* MnP-type molybdenum monoarsenide, +1.5% uniaxial deformation along [010]: r2SCAN maximum first-shell bond length around arsenic 2.986 angstrom, average lateral strain -0.399 %
* AsIn4PSb2 (Aem2), at 1 gigapascals: r2SCAN maximum first-shell bond length around arsenic 2.649 angstrom, (V − V0)/V0 -1.835 %